DFT results

r²SCAN run on CoMn [Pm-3m, No. 221] finished: unit-cell edge length a = 2.843 Å, ρ = 8.232 g/cm³, mean distance to the closest neighbouring atom = 2.462 Å, average nearest-neighbor distance around Co (CN = 8) = 2.462 Å
r²SCAN run on ilmenite-type magnesium titanate, substitutional Fe on the Mg site (Fe_{Mg}), substitution level 1/8 finished: unit-cell edge length a = 5.056 Å, unit-cell edge length c = 13.88 Å, ⟨d⟩ from the doped site to its 6 NNs = 2.104 Å, volumetric strain based on volume per atom = 0.129 %
r²SCAN run on SbSeCl, substitutional I on the Cl site (I_{Cl}) in a sheet, substitution level 1/12 finished: unit-cell edge length a = 4.018 Å, vertical distance between the top and bottom atoms = 3.754 Å, ⟨d⟩ from the doped site to its 3 NNs = 3.195 Å, relative variation of the area per atom = 0.583 %
r²SCAN run on ordered Hf0.2Zr0.2Ti0.6N [R3m, No. 160], substitutional C on the N site (C_{N}) (site 3 of 5), doped with 20% carbon finished: unit-cell edge length a = 3.105 Å, unit-cell edge length c = 38.02 Å, ⟨d⟩ from the doped site to its 6 NNs = 2.159 Å, volumetric strain based on volume per atom = 1.353 %
r²SCAN run on Zr10Si7 [P-31m] finished: unit-cell edge length a = 8.101 Å, unit-cell edge length c = 5.666 Å
PBEsol run on LiSr3TaO6 [R-3c] finished: unit-cell edge length a = 9.747 Å, unit-cell edge length c = 11.13 Å
r²SCAN run on NaPd3Si2 [Imm2, No. 44] finished: unit-cell edge length a = 7.059 Å, b = 9.756 Å, unit-cell edge length c = 5.689 Å
HSE06 run on BaZnSe2 [P4_2/m, No. 84] finished: unit-cell edge length a = 7.303 Å, unit-cell edge length c = 5.368 Å
r2SCAN+D3(BJ) run on V2Se [P4/nmm, No. 129] finished: unit-cell edge length a = 3.128 Å, unit-cell edge length c = 9.485 Å
r²SCAN run on CaSnO3 [R-3], Pd substituting for Ca, 1 in 6 finished: unit-cell edge length a = 5.484 Å, unit-cell edge length c = 15.23 Å, ⟨d⟩ from the doped site to its 6 NNs = 2.300 Å, volumetric strain based on volume per atom = -1.112 %
HSE06 run on Cd5OS4 [I-4m2, No. 119] finished: unit-cell edge length a = 4.082 Å, unit-cell edge length c = 27.91 Å, ρ = 5.043 g/cm³, mean distance to the closest neighbouring atom = 2.451 Å, separation of the closest pair of atoms = 2.257 Å
r²SCAN run on Sc2CdSnO6 [R3, No. 146] finished: unit-cell edge length a = 5.419 Å, unit-cell edge length c = 14.52 Å
HSE06 run on thallium periodate [I4_1/a, No. 88] finished: unit-cell edge length a = 6.012 Å, unit-cell edge length c = 13.03 Å, ρ = 5.575 g/cm³, mean distance to the closest neighbouring atom = 1.965 Å, separation of the closest pair of atoms = 1.768 Å
r²SCAN run on Zr3Ag3S8 [R-3m], Hf substituting for Zr, 1 in 6 finished: unit-cell edge length a = 7.589 Å, unit-cell edge length c = 18.84 Å, ⟨d⟩ from the doped site to its 6 NNs = 2.551 Å, volumetric strain based on volume per atom = -0.157 %
r²SCAN run on B11 TiAu [P4/nmm], Cd substituting for Ti, 1 in 16 finished: unit-cell edge length a = 3.346 Å, unit-cell edge length c = 6.068 Å, ⟨d⟩ from the doped site to its 14 NNs = 3.027 Å, volumetric strain based on volume per atom = 0.908 %
HSE06 run on cotunnite-type calcium fluoride, substitutional Sr on the Ca site (Sr_{Ca}), substitution level 1/8 finished: unit-cell edge length a = 6.011 Å, b = 3.641 Å, unit-cell edge length c = 7.071 Å, ⟨d⟩ from the doped site to its 7 NNs = 2.461 Å, volumetric strain based on volume per atom = 2.634 %
r²SCAN run on CoNi3GeSi3 [R3, No. 146] finished: unit-cell edge length a = 6.334 Å, unit-cell edge length c = 7.793 Å
r²SCAN run on D022 Pd3In, substitutional Ga on the In site (Ga_{In}), substitution level 1/8 finished: unit-cell edge length a = 4.121 Å, unit-cell edge length c = 7.455 Å, ⟨d⟩ from the doped site to its 12 NNs = 2.781 Å, volumetric strain based on volume per atom = -0.989 %
PBEsol run on MgLa2HfO6, (11-20) film, thickness ≈ 11 Å finished: unit-cell edge length a = 5.628 Å, b = 8.019 Å, mean distance to the closest neighbouring atom = 2.088 Å, vertical distance between the top and bottom atoms = 10.47 Å
r²SCAN run on Ti4Ta2CoNi [P4/mmm] finished: unit-cell edge length a = 3.006 Å, unit-cell edge length c = 6.786 Å, ρ = 9.085 g/cm³, mean distance to the closest neighbouring atom = 2.659 Å, average nearest-neighbor distance around Ni (CN = 8) = 2.592 Å, average nearest-neighbor distance around Co (CN = 8) = 2.592 Å
r²SCAN run on Ga7AlN5P3 [P3m1] finished: unit-cell edge length a = 3.415 Å, unit-cell edge length c = 22.59 Å
r²SCAN run on zinc orthotitanate [P4_322, No. 95], substitutional Ta on the Ti site (Ta_{Ti}), substitution level 1/4 finished: unit-cell edge length a = 6.033 Å, unit-cell edge length c = 8.448 Å, ⟨d⟩ from the doped site to its 6 NNs = 1.991 Å, volumetric strain based on volume per atom = 1.941 %
r²SCAN run on La4SbTe2S [P2/m, No. 10] finished: unit-cell edge length a = 7.762 Å, b = 4.477 Å, unit-cell edge length c = 7.883 Å, ρ = 6.190 g/cm³, mean distance to the closest neighbouring atom = 3.104 Å, average nearest-neighbor distance around S (CN = 6) = 3.023 Å
PBEsol run on MgMnPt2 [P4/mmm] (remark: not the ground state) finished: unit-cell edge length a = 4.105 Å, unit-cell edge length c = 3.514 Å